According to r2SCAN, monoclinic AgAlTi2O6 in C2/m, monoclinic has a calculated band gap of 2.30 eV.

At the r2SCAN level, Mg3RhO6 in Ia-3 shows a V/N of 10.5 Å³/atom.

According to r²SCAN+rVV10, trigonal CuAuTa2Se5 in P3m1, trigonal has a calculated band gap of 0.00 eV.

At the r²SCAN+U level, monoclinic NiFe2SiO6 in P2/c, monoclinic shows a formation energy of -2.00 eV/atom.

According to r2SCAN, monoclinic Sr2La2Mn3AlSi4B12 in C2, monoclinic has an energy above the lowest-energy combination of other phases of 35 meV atom⁻¹ and a density of states at the Fermi level of 0.22 per eV per atom.

At the r²SCAN+U level, Sr3Cu2Tc3O10 in P-1 shows a bulk modulus B of 172 GPa.

According to r2SCAN, orthorhombic AcCoNi4 in Cmmm, orthorhombic has a V/N of 14.9 Å³/atom.

At the r2SCAN level, orthorhombic BeH(BH4) in C222_1, orthorhombic shows a formation energy of -0.07 eV/atom.